Computed values

formula & symmetry & case & functional & remark & result \\
\hline
SiO$_2$/Si(001) interface & - & O atom (bonded to 1 Si at 1.60 Å and 1 Al at 1.68 Å with an angle of 121°; bonded to the added Al; 4.3 Å into the amorphous SiO2 from the interface) at a Si dangling bond (backed by three O) with Al in place of the Si (charge 0; 3.2 Å into the amorphous SiO2 from the interface) in a stack & HSE06 ΔSCF & atoms' shifts narrowly missed their lab check; one small model of the interface & E$_B$ − ⟨E$_B$⟩ for O 1s (average taken inside the amorphous SiO$_2$ without the defect) -0.73 eV \\
MgZnO$_2$ (space group 26, Pmc2₁) with an Ce concentration of 6.6×10²⁰ cm⁻³ on Mg sites (3.12% of them) & - & neutral dopants arranged periodically in an ordered alloy, fixed undoped r2SCAN cell, without spin-orbit interaction & LAK on r2SCAN geometries & the same calculation in HSE06 missed its lab check & calculated E$_g$(charged) − E$_g$(neutral) for the undoped host with as many extra electrons in jellium -0.004 eV; increase in the absorption threshold energy on adding the same number of electrons to the undoped host in jellium 0.742 eV; m*$_{opt}$ (undoped host + jellium, same electron concentration) 0.440 m_0; unscreened plasma energy ħω_p of the undoped host at the same electron density in jellium 1.44 eV \\
dimethylamine (DMA) on clean Cu(110) & - & associative (non-dissociative) adsorption at 0.93 nm⁻² & r2SCAN+rVV10 & - & shortest N_ads–Cu_surf bond distance 2.05 Å; largest Δd(C-N) on adsorption 0.020 Å \\
H$_2$ dissociation (H$_2$* → 2 H*) on Ru(0001) with 2.9 preadsorbed CH$_2$CHCH$_2$ per nm² & - & in-plane cell area 1.02 nm² & harmonic transition-state theory on rev-vdW-DF2 & this method missed its lab check on clean surfaces' barriers & log10 k$_b$ (s⁻¹ per site, unit coverages) at 300 °C 6.7; common logarithm of the reaction probability per surface collision from the gas phase at 300 °C, layer blocking not included 0.0 \\
pristine GaN (10$\bar{1}$0) facet & - & surface N atom (bonded to 3 Ga, and to F of the adsorbate; 0.1 Å below the adsorbate-free surface's top heavy atom) beside reacted SF6 (split into F3S (on N), F (on N) and 2 × F (on Ga)), adsorbed at an areal density of 1.01/nm² & r2SCAN on r2SCAN+rVV10 geometries & other products may be lower & ground-state QTAIM charge of N -0.80 e \\
dissociative loss of I from Al(N(CH$_3$)$_2$)2I* to Al(N(CH$_3$)$_2$)2* + I* on Al/Cu-terminated η2-CuAl(001), with b < c < a & - & - & optB88-vdW//rev-vdW-DF2 & the same calculation in rev-vdW-DF2 missed its lab check & activation barrier relative to the adsorbed reactant 0.70 eV; transition-state energy relative to the gas-phase reactant -2.74 eV \\
SiH4 adsorbed on Co/Si-terminated CoSi(100) precovered with 4.3 PF3 per nm² & - & 1.17 nm² cell & r2SCAN+rVV10//rev-vdW-DF2 & the same calculation in rev-vdW-DF2 missed its lab check on clean surfaces; it may split as it lands; the slab's lower magnetic state isn't used & ΔE$_{ads}$ relative to the clean surface (positive = weaker adsorption) 0.10 eV \\
gas-phase dissociative ionization Mn(OH)(hfac) + e⁻ → Mn(OH) + hfac⁺ (rearranged) + 2 e⁻ & - & hfac: hexafluoroacetylacetonato & ωB97M-V//ωB97X-D3(BJ) & not checked against measurements & thermochemical onset at 0 K 14.71 eV \\
the reaction MoO2(acac)2* → MoO2(acac)* + acac* on Mo(110) precovered with 1.7 acac per nm² & - & 1.75 nm² cell, acac: acetylacetonate & optB88-vdW//rev-vdW-DF2 & the same calculation in rev-vdW-DF2 missed its lab check on clean surfaces' barriers; the layer rearranges into a higher form than its reference, and a lower one may exist; the search may have missed a lower arrangement of the layer & activation barrier relative to the adsorbed reactant 1.18 eV; transition-state energy relative to the gas-phase reactant -4.38 eV; TS energy shift, covered minus clean surface, gas-referenced 1.54 eV \\
In-Ga-O in the amorphous phase (In:Ga at. ratio 2:1) & - & In atom (bonded to 5 O at 2.07 to 2.25 Å), non-defective cell, melt-quench realization 6 & r2SCAN with semicore states & such values missed their lab check, which had only other elements; a learned potential made the glass; the sign means little, as η is near 1 & C_Q(¹¹⁵In) -185 MHz \\
Cu(P(CH3)3)(acac) adsorbed on Al-terminated θ-CuAl2(001) precovered with 15.9 Al per nm² & - & 1.83 nm² cell, acac: acetylacetonate & optB88-vdW//rev-vdW-DF2 & the same calculation in rev-vdW-DF2 missed its lab check on clean surfaces; an adsorbed state may be short-lived; a bond is so stretched that an adsorbate may be little more than its pieces; the clean surface was searched harder than the layer; it binds differently on the clean surface & ΔE$_{ads}$ relative to the clean surface (positive = weaker adsorption) 1.01 eV \\
monoclinic Ga$_2$O$_3$ & - & substitutional Fe on the Ga site next to substitutional S on the O site, charge 0, spin 5/2, on the O site with 3 Ga at a mean 1.91 Å and the Ga site with 6 O at a mean 2.00 Å, about C1 symmetry, nucleus: O with 2 Ga at 1.83 to 1.93 Å and 1 Fe at 1.97 Å, 1.97 Å from the atom with the most spin & DFT-HSE06 & - & isotropic hyperfine interaction with the oxygen-17 nucleus -15.1 MHz; ¹⁷O dipolar hyperfine coupling T (A∥ = a$_{iso}$ + 2T) -2.73 MHz; C$_Q$(¹⁷O) 4.41 MHz; η 0.84; net unpaired spin inside the atomic Voronoi polyhedron 0.135 electrons; s-projected spin magnetization within the atom's PAW sphere 0.009 electrons \\
α-cristobalite SiO$_2$(101) surface with 4.9 single silanol groups per nm² & - & band of the O-H stretch of weakly hydrogen-bonded OH bonded to Si (the higher in wavenumber of 2 such; one mode per cell) at the reacting site before the step O-HfBr3* + NH3 → O-HfBr2(NH2)* + HBr (earlier: HfBr4 binds at O-H and loses Br as HBr), in-plane cell area of 1.6 nm² & DFT-PBEsol & such values missed their lab check in r2SCAN+rVV10 & harmonic vibrational wavenumber ν̃ 3618 cm⁻¹ \\
(100)-oriented orthorhombic Hf$_{0.5}$Zr$_{0.5}$O$_2$ on amorphous SiO$_2$ & - & Zr atom (bonded to 6 O at 2.09 to 2.29 Å; 2.1 Å from the defect's centre; 4.1 Å into the orthorhombic Hf0.5Zr0.5O2 from the interface) at an O vacancy (charge 0; 3.0 Å into the orthorhombic Hf0.5Zr0.5O2 from the interface) in a stack & PBEsol ΔSCF on HSE06 geometries & atoms' shifts narrowly missed their lab check; one small model of the interface; the alloy is an ordered stand-in & ΔBE (Zr 3d, same atom, with defect minus without) -0.55 eV; Zr 3d ΔBE, initial-state part (with defect minus without, same atom) -0.05 eV; Zr 3d ΔBE, final-state part (with defect minus without, same atom) -0.50 eV \\
parallel-plate capacitor of wurtzite-type AlN(0001) with both Pt(111) plates grounded & - & 8 cation planes thick, fcc Pt strained to fit the film, abrupt single-domain model, with 1/3 H added for each outermost cation at its top interface, polarized toward the top interface, planes counted from the interface that the polarization points away from & r2SCAN+rVV10 & not checked against measurements; an electrode reconstructed & Fermi-level density of states of cation layer 7 0.0034 per eV per cation; Fermi-level density of states of cation layer 8 0.0084 per eV per cation \\
pristine In$_{0.5}$Ga$_{0.5}$As (110) facet & - & C atom (bonded to 3 H and C) of intact adsorbed EtSH, adsorbed at an areal density of 0.69/nm² & r2SCAN+rVV10 & the alloy is an ordered stand-in & carbon–hydrogen bond length 1.09 Å; C-C bond distance 1.51 Å; Δz above the uppermost heavy atom of the adsorbate-free surface 3.2 Å \\
ScAl$_7$N$_8$ & Cm & substitutional Ba on the Al site, ordered-alloy cell, site 2a, N coordination number 4, mean interatomic distance to these N atoms 1.91 Å & DD-RSH-CAM & a lower state may be missing; this method missed its lab check & E(3+/2+) - E$_{VBM}$ 0.62 eV; E$_{CBM}$ - E(3+/2+) 5.39 eV; E(2+/+) - E$_{VBM}$ 1.15 eV; E$_{CBM}$ - E(2+/+) 4.85 eV; E(+/0) - E$_{VBM}$ 1.46 eV; E$_{CBM}$ - E(+/0) 4.54 eV \\
SiHCl3 adsorbed on Ru/Si-terminated CsCl-type RuSi(110) precovered with 2.1 tmm per nm² & - & 0.97 nm² cell, tmm: trimethylenemethane & rev-vdW-DF2 & it may split as it lands & largest Cl-Si bond length inside the adsorbate 2.06 Å; d(Si–H) in the adsorbate 1.50 Å \\
monoclinic ZrO2 & P21/c & Si on Zr's site next to Si on Zr's site, charge +1, spin 1/2, about C1 symmetry, nucleus: O with 1 Si at 1.65 Å and 2 Zr at 2.18 to 2.72 Å, 2.13 Å from the atom with the most spin & r2SCAN on HSE06 geometries & in a test radical the isotropic part was over 25% off the all-electron value & isotropic hyperfine interaction with the oxygen-17 nucleus -84.8 MHz; ¹⁷O dipolar hyperfine coupling T (A∥ = a$_{iso}$ + 2T) -57.9 MHz \\
an extra Bi atom in amorphous Ti47N33O20 & - & relaxed from the largest voids, mean over sites & PBEsol on r2SCAN geometries & not checked against measurements; a learned potential made the glass & solution energy relative to bulk Bi 1.66 eV \\
6-cation-layer CeO$_2$(111) slab (fluorite, Fm-3m) in vacuum & - & Y-doped on Ce sites in a 1×2 cell, 2 Y and 1 O vacancy per 102 Å² cell, bare, dopants in the outermost cation layer & PBEsol on r2SCAN+rVV10 geometries & not checked against measurements & solution energy (taking up bixbyite Y2O3 and giving off fluorite CeO2) 0.287 eV per Y; vacuum-level step change ΔΔE_vac (doped minus undoped, dopant side minus opposite side) -0.30 eV \\
HfO$_2$/SiO$_2$ on s-Si$_{0.75}$Ge$_{0.25}$(001) (pseudomorphic to Si) & - & Si atom (bonded to 2 Si at 2.31 to 2.35 Å and 1 Ge at 2.40 Å; 2.4 Å from the defect's centre; 1.7 Å into the Si0.75Ge0.25 from the Si0.75Ge0.25/SiO2 interface at the channel's upper face) at a Si vacancy with added 3 H (charge -1; 3.2 Å into the Si0.75Ge0.25 from the Si0.75Ge0.25/SiO2 interface at the channel's upper face) in a stack & r2SCAN ΔSCF on HSE06 geometries & atoms' shifts narrowly missed their lab check; one small model of the interface; the alloy is an ordered stand-in; the frozen core made Si's shifts 12% too large in test molecules & Si 2p binding energy shift referenced to the average in the interior of defect-free Si$_{0.75}$Ge$_{0.25}$ -1.44 eV \\
the reaction H2* + Cl* → HCl* + H* on Si-terminated PtSi(011) (axes b < a < c) precovered with 6.3 Cl per nm² & - & 1.58 nm² cell & RPBE//rev-vdW-DF2 & not checked against measurements; the layer rearranges into a higher form than its reference, and a lower one may exist; the surface itself rearranges & ΔE$_r$ (each adsorbed species calculated separately) -0.30 eV \\
a single Au adatom on Ag(111) under 3% of biaxial tension & - & - & transition-state theory on RPBE with r2SCAN+rVV10's prefactor & not checked against measurements & adatom hop rate per path along the easy diffusion direction at 25 °C 4.4e+10 s⁻¹ \\
hafnon (HfSiO$_4$) & - & substitutional vanadium on the Hf site, charge -1, spin 1, about Cs symmetry, nucleus: V with 7 O at 2.01 to 2.28 Å, part of the defect and with the most spin & DD-PBE0 on HSE06 geometries & - & net unpaired spin inside the atomic Voronoi polyhedron 1.898 electrons \\
gaseous RhHCl & - & name: chlorohydridorhodium & binary-encounter-Bethe (BEB) theory on G0W0 levels//ωB97X-D3(BJ) & not checked against measurements & electron-impact total ionization cross section (TICS) at 10 eV 0.119 Å²; electron-impact total ionization cross section (TICS) at 12 eV 0.800 Å²; electron-impact total ionization cross section (TICS) at 15 eV 2.52 Å²; electron-impact total ionization cross section (TICS) at 20 eV 5.00 Å²; electron-impact total ionization cross section (TICS) at 30 eV 8.03 Å²; electron-impact total ionization cross section (TICS) at 50 eV 10.3 Å² \\
coherent, periodic multilayer of rock-salt-type MgO and ZnO with layers parallel to (111) & - & alternating 3 and 1 cation layers, stress-free, space group R$\bar{3}$m & HSE06 on r2SCAN+rVV10 geometries & not checked against measurements & calculated energy band gap 5.29 eV \\
InGaZnO$_4$ & P2/m & Zn on the Ga site next to an O vacancy, Ga and Zn ordered in rows, charge 0, spin 1/2, on the O site with 2 Ga and 2 Zn at a mean 1.99 Å, about Cs symmetry, nucleus: In with 6 O at 2.15 to 2.21 Å, 3.57 Å from the atom with the most spin, mean of 2 alike & PBEsol on HSE06 geometries & this charge is never the stable one & indium-115 quadrupole coupling constant eQV_zz/h 136 MHz; net unpaired spin inside the atomic Voronoi polyhedron 0.004 electrons \\
bilayer of GaSe-type GaInSe2 (Se-Ga-In-Se from the bottom) on GaSe-type GaInSe2 (Se-In-Ga-Se from the bottom) midway between AbbA BaaB and AbbA CbbC stacking & - & sites labeled bottom to top, uppercase for anions and lowercase for cations & rev-vdW-DF2 & not checked against measurements; sensitive to the choice of valence shells & E − E(AbbA BaaB) 13.15 meV per unit cell; distance from the top atomic plane of the lower layer to the bottom atomic plane of the upper layer 3.264 Å \\
the reaction Rh(hfac)(CO)2* → Rh(CO)2* + hfac* on Rh(111) precovered with 0.6 hfac per nm² & - & 1.57 nm² cell, hfac: hexafluoroacetylacetonate & optB88-vdW//rev-vdW-DF2 & the same calculation in rev-vdW-DF2 missed its lab check on clean surfaces' barriers; the saddle is mainly another motion than the bond's breaking & activation barrier relative to the adsorbed reactant 0.87 eV; transition-state energy relative to the gas-phase reactant -2.47 eV; TS energy shift, covered minus clean surface, gas-referenced 0.05 eV \\
amorphous In2O3 & - & In atom (bonded to 6 O at 2.08 to 2.33 Å), defect-free, quenched sample 6 & r2SCAN with semicore states & such values missed their lab check, which had only other elements; a learned potential made the glass & C_Q(¹¹⁵In) -207 MHz \\
MoC & P$\bar{6}$m2 & Fe diffusing by the vacancy mechanism, C-site substitutional–vacancy pair, vacancy also on the C site & RPBE on r2SCAN geometries & not checked against measurements & binding energy of the solute–vacancy pair (positive values mean binding) 0.31 eV \\